DFT results

Task: estimate the r²SCAN result for S_Si at the coincidence-site interface between C54 TiSi2(001) and wz-AlN(000-1) terminated by N (lowest-energy configuration, one solute atom per 0.79 nm² of interface, 4:9 surface-cell coincidence, in-plane rotation of 0.1°, in-plane strains of 2.5% and 1.9% in AlN, a the shortest and c the longest lattice vector) (remark: an idealized interface, with no sites tried inside the AlN).
Answer: closest S-Ti separation at the solute atom 2.31 angstrom, closest S-Si separation at the solute atom 2.78 angstrom, QTAIM charge of the S solute -1.20 e and Voronoi polyhedral volume of the S solute atom 14.9 Å3